Zn_Ti at the (0001) I2 stacking fault in Ti [P6_3/mmc] was studied in r2SCAN (remark: this method probably overstates the magnetism), where its magnetic moment of Zn (on the site nearest the fault plane) equals 0.00 μB.